First-principles data

r²SCAN run on ZrSi in Cmcm, orthorhombic, Cl_i finished: ΔV_rel, 192-site supercell = 22.8 Å3, minimum interatomic distance between the defect atom and Zr = 2.37 Å, QTAIM charge of the Cl defect atom = -1.07 e